First-principles data

At the r2SCAN+U level, NiSbO4 (Imma, #74) shows a sizes of spin moments (with spin-orbit coupling, Ni) of 0.99 μB and a net spin moment (with spin-orbit coupling) of 1.00 μB per formula unit.